DFT results

| formula | system | functional | remark | binding energy (positive if bound) relative to interstitial H 3.5 Å into the amorphous SiO2 (Fermi level at the CBM of amorphous La2O3) [eV] |
|---|---|---|---|---|
| oxygen-vacancy–hydrogen complex near the interface of an amorphous La2O3 film on amorphous SiO2 | 1.6 Å deep in a-SiO2, measured from interface 1 | r2SCAN meta-GGA | one site in one model; not checked against measurements | 0.32 |